| compound | functional | remark | stretched Ti-C bond length in the TS geometry (bond breaking) [angstrom] | forming C-H bond distance at the TS [angstrom] | TS imaginary mode frequency with a frozen slab (absolute value) [1/cm] | q<sub>ads</sub>(TS), net Bader charge [e] | ZPE difference between transition state and initial state [eV] |
|---|---|---|---|---|---|---|---|
| the reaction TiCpCl3* + H* → TiCl3* + CpH* on Si/Ti-terminated C54-TiSi2(131) (axes a < b < c) | rev-vdW-DF2 | the saddle is only one stage's, and another may be higher; DFT didn't follow the whole path | 2.49 | 1.54 | 969 | -1.36 | -0.10 |